DFT results

Cu4As in I4/m, (110) surface, 8.2 Å film by r²SCAN+D3(BJ) => E$_{vac}$ − E$_F$ 5.2 eV
L12 Pt$_3$Sn in No. 221, (111) slab, 9.3 Å thick film by mTASK => E$_{vac}$ − E$_F$ 4.9 eV